First-principles data

Compound	Symmetry	Case	Method	Result
hexagonal NiMoP₂	P6₃/mmc, hexagonal	(11-20) face, film 8.3 angstroms in thickness	DFT-r2SCAN	workfunction 4.7 eV
PbSn4	I-4m2	-	DFT-PBEsol	second-order elastic constant C44 21.81 GPa
SrNi2Ge2	I4/mmm	(101) surface, 3.8 Å film	optB88-vdW	mean density of states in a window of roughly ±0.2 eV centred on EF 0.650 states/eV per atom
tetragonal LiLaAg₂	P4/mmm, tetragonal	-	DFT-PBE	calculated Eg 0.0 eV